First-principles data

HfO2/SiO2/(001) Si heterostructure, added O atom (bonded to 2 Si at 1.61 to 1.62 Å with an angle of 152°; 1.4 Å into the amorphous SiO2 from the Si/SiO2 interface at the channel's upper face) at interstitial O (charge 0; 1.4 Å into the amorphous SiO2 from the Si/SiO2 interface at the channel's upper face) in a stack by HSE06 (remark: one small model of the interface; atoms move off their sites) => net charge on O from ground-state IAO population analysis -0.91 e